Simulation summary

- tetragonal Fe$_{5}$B$_{2}$Bi (No. 140): r2SCAN formation enthalpy 0.09 eV per atom
- monoclinic Sc$_{2}$TiS$_{5}$ (No. 5): r2SCAN formation enthalpy -1.90 eV per atom